Computed values

We ran DFT (r2SCAN) on an O atom (bonded to 2 Ga and 2 Zn; 2.63 Å from the defect) at an O vacancy holding one H (charge -1; as H on metal; the missing O was bonded to 2 Ga and 2 Zn; nearest metals Ga at 1.7 Å, Zn at 2.1 Å, Ga at 2.3 Å, Zn at 2.4 Å and Zn at 2.8 Å) in non-crystalline Ga-Zn oxide of metal composition Ga:Zn = 1:1 (remark: not checked against measurements; a learned potential made the glass; it may ionize in a larger cell; metals trap two of the electrons; without the cell's charged background, about 0.2 eV higher per unit of positive charge; with the core hole its sign may differ) and found that its O 1s binding energy shift in the initial-state approximation, relative to the O mean in the pristine film is 0.48 eV and its defect-induced initial-state shift in the O 1s binding energy of the same atom is -0.10 eV.